monoclinic AlBN₂ in Pm, biaxial ε∥ = -0.75%, (100) plane by r2SCAN+rVV10 -> longest distance from N to its first shell of neighbours 1.599 Å, strain normal to the (100) plane 0.309 %
monoclinic Y₂C₃N₆ in C2/m, biaxial ε∥ = +1.2%, (001) plane by r²SCAN -> longest distance from N to its first shell of neighbours 1.240 Å, strain normal to the (001) plane -0.412 %
orthorhombic Li₅NBr₂ in Immm, under 12 GPa pressure by r²SCAN -> longest distance from N to its first shell of neighbours 1.851 Å, change in volume -22.80 %
AlB3N4 in Pm, -1% uniaxial strain along [001] by r2SCAN+rVV10 -> longest distance from N to its first shell of neighbours 1.627 Å, mean transverse strain 0.081 %
monoclinic mercury(II) cyanamide (HgCN₂) in P2₁/c, -1.2% axial strain in the [001] direction by r2SCAN+rVV10 -> longest distance from N to its first shell of neighbours 1.280 Å, mean transverse strain 0.283 %
InB3N4 in Cm, +0.5% biaxial strain in the (001) plane by r²SCAN -> longest distance from N to its first shell of neighbours 1.610 Å, strain normal to the (001) plane -0.385 %
Hf2ZrN in Cmmm by r²SCAN -> longest distance from N to its first shell of neighbours 2.430 Å
orthorhombic GaAl₂N₃ in Imm2, under 12 GPa pressure by r²SCAN -> longest distance from N to its first shell of neighbours 1.927 Å, change in volume -5.093 %
InAl2B2N5 in Imm2, +1.5% uniaxial strain along [001] by HSE06 -> longest distance from N to its first shell of neighbours 2.107 Å, mean transverse strain -0.447 %
orthorhombic AgNCO in Cmcm, biaxial ε∥ = +1.6%, (010) plane by r2SCAN+D3(BJ) -> longest distance from N to its first shell of neighbours 1.230 Å
orthorhombic Y₂AlN₃ in Immm by r²SCAN -> longest distance from N to its first shell of neighbours 2.446 Å
orthorhombic ScGaAlN₃ in Imm2, under 2.5 GPa pressure by PBEsol -> longest distance from N to its first shell of neighbours 2.178 Å, change in volume -1.074 %
orthorhombic Al₄NP₃ in Amm2 by PBEsol -> longest distance from N to its first shell of neighbours 2.112 Å
monoclinic hafnium(IV) nitride (Hf₃N₄) in C2/m, biaxial ε∥ = -2.25%, (001) plane by r²SCAN -> longest distance from N to its first shell of neighbours 2.350 Å, strain normal to the (001) plane 1.378 %
orthorhombic ScIn₂AlN₄ in Cmmm, under 6 GPa pressure by HSE06 -> longest distance from N to its first shell of neighbours 2.342 Å, change in volume -2.608 %
wurtzite-derived Mg₂SbN₃, -2.4% axial strain in the [001] direction by r²SCAN -> longest distance from N to its first shell of neighbours 2.159 Å, mean transverse strain 0.672 %
triclinic NSe₂O in P1̄, under 1 GPa pressure by r2SCAN+D3(BJ) -> longest distance from N to its first shell of neighbours 1.816 Å, change in volume -5.747 %
Al2B3N5 in Imm2, at 3 GPa by r²SCAN -> longest distance from N to its first shell of neighbours 1.659 Å, change in volume -0.999 %
orthorhombic ScAl₃N₄ in Amm2, under 8 GPa pressure by r²SCAN -> longest distance from N to its first shell of neighbours 2.037 Å, change in volume -3.854 %
monoclinic PNO in Cc, biaxial ε∥ = -1.5%, (001) plane by r²SCAN -> longest distance from N to its first shell of neighbours 1.555 Å, strain normal to the (001) plane 0.923 %
CuC2N3 in Cmcm by HSE06+D3 -> longest distance from N to its first shell of neighbours 1.280 Å
orthorhombic Mg₃TaN₃ in Cmcm, biaxial ε∥ = +2%, (100) plane by r²SCAN -> longest distance from N to its first shell of neighbours 2.570 Å, strain normal to the (100) plane -1.656 %
orthorhombic Sc₆AlN₇ in Immm by HSE06 -> longest distance from N to its first shell of neighbours 2.260 Å
orthorhombic InAl₂NAs₂ in Imm2, biaxial ε∥ = -0.75%, (100) plane by HSE06 -> longest distance from N to its first shell of neighbours 1.862 Å, strain normal to the (100) plane 0.504 %
Ba2N2F in C2/c, +2% biaxial strain in the (001) plane by r²SCAN -> longest distance from N to its first shell of neighbours 1.285 Å, strain normal to the (001) plane -1.234 %
orthorhombic Sc₃InN₄ in Cmmm, biaxial ε∥ = +1.5%, (001) plane by r²SCAN -> longest distance from N to its first shell of neighbours 2.377 Å, strain normal to the (001) plane -0.685 %
In4Al2NSbAs4 in Pm, +0.5% uniaxial strain along [100] by r²SCAN -> longest distance from N to its first shell of neighbours 2.336 Å, mean transverse strain -0.137 %
orthorhombic Sc₂InGaN₄ in Amm2, -2.4% axial strain in the [100] direction by r²SCAN -> longest distance from N to its first shell of neighbours 2.165 Å, mean transverse strain 0.724 %
gamma-triphosphorus pentanitride in Imm2, -1% axial strain in the [100] direction by r²SCAN -> longest distance from N to its first shell of neighbours 1.732 Å, mean transverse strain 0.082 %
monoclinic Ga₄Al₂N₄SbP in Cm, biaxial ε∥ = -1.5%, (100) plane by r²SCAN -> longest distance from N to its first shell of neighbours 2.076 Å, strain normal to the (100) plane 0.717 %
orthorhombic Cr₄N in Cmmm, under 7.5 GPa pressure by r²SCAN -> longest distance from N to its first shell of neighbours 1.917 Å, change in volume -2.412 %
TaNO in C2/m, -2.4% biaxial strain in the (100) plane by r²SCAN -> longest distance from N to its first shell of neighbours 2.225 Å, strain normal to the (100) plane 2.658 %